Calculated properties

Formula  Symmetry  System  Method  Result
hexagonal Mg2CoAl3  P6_3/mmc, No. 194  -  EAM (force field)  cell volume per atom 17 Å3/atom
monoclinic CaGe2AsP  P2/m, No. 10  -  rVV10  shear modulus (VRH average) 32.87 GPa; E_VRH 79.56 GPa; highest Gamma-point phonon wavenumber of the calculated cell 274.7 cm-1; mixing energy relative to CaGe2P2 and CaGe2As2 in the R-3m structure 4.916 meV atom⁻¹; Hill-averaged Poisson ratio 0.210
LuRhPtAu  Pmmm  -  PBEsol  min. optical phonon freq. at Γ (imag. as negative) 99.84 cm-1
rhombohedral PtCuAl4  R-3m, No. 166  -  LDA  DOS near EF (about ±0.2 eV) 0.346 states/eV per atom
orthorhombic ordered GdP0.75Sb0.25  Cmmm, No. 65  -  r²SCAN  DOS near EF (about ±0.2 eV) 0.077 states/eV per atom; DOS spin polarization near EF 55.17 %; shear modulus (VRH average) 52.79 GPa; E_VRH 129.3 GPa; largest single-site spin moment (m_max) 7.042 μ_B; Hill-averaged Poisson ratio 0.224
orthorhombic ZrPSe  Immm, No. 71  -  WC  DOS near EF (about ±0.2 eV) 0.176 states/eV per atom
cubic Mg6Tl2N  Fm-3m, No. 225  -  MS0  DOS near EF (about ±0.2 eV) 0.424 states/eV per atom
rhombohedral Zr2InN  R-3m, No. 166  on the lattice of Ti2InN  PBEsol  DOS near EF (about ±0.2 eV) 0.305 states/eV per atom; mean Fermi speed 4.804 10⁵ m/s; polarization-averaged intraband plasma energy 4.083 eV; ωp (basal plane) 4.148 eV; c-axis Drude plasma frequency 3.950 eV; ρ × λ (directional average) 17.59 10⁻¹⁶ Ω m²